| Compound | System | Method | Remark | Result |
|---|---|---|---|---|
| MoF6 adsorbed on (112)-oriented, Si-terminated tetragonal MoSi2 after prior adsorption of 4.8 I atoms/nm² | periodic surface cell of 1.24 square nanometres | rev-vdW-DF2 | this method missed its lab check on clean surfaces; the surface itself rearranges; the layer rearranges into a higher form than its reference, and a lower one may exist; a ligand has nearly left the adsorbed molecule | Ead (negative = bound) -1.03 eV; E_ads − E_ads(clean surface), positive if weaker 1.44 eV |
| Ti(N(CH3)2)2Cl2 adsorbed on Al-terminated γ-TiAl(110) precovered with 7.3 CH3 per nm² | periodic surface cell of 1.37 square nanometres | optB88-vdW//rev-vdW-DF2 | the same calculation in rev-vdW-DF2 missed its lab check on clean surfaces; the surface itself rearranges; the layer rearranges into a lower form than its reference; an adsorbed state may be short-lived | Ead (negative = bound) -0.66 eV |